Computed values

low-cristobalite SiO₂ (101) facet terminated by single silanols at 4.9/nm², N atom (in C6H18N3Sn; bonded to 2 C and Sn) of the adsorbed product of the step O-H* + Sn(NMe2)4 → O-Sn(NMe2)3* + HNMe2, surface coverage 0.61 nm⁻² by r2SCAN ΔSCF on r2SCAN+rVV10 geometries (remark: not checked against measurements; the product may have lower forms) → N 1s core-level shift relative to N bonded to 2 C and Sn in gas-phase Sn(NMe2)4 0.82 eV, initial-state component of the N 1s chemical shift with respect to N with one Sn and 2 C neighbours in tetrakis(dimethylamido)tin(IV) vapour 1.32 eV, final-state (screening) part of the N 1s shift (relative to N bonded to 2 C and Sn in gaseous Sn(NMe2)4) -0.50 eV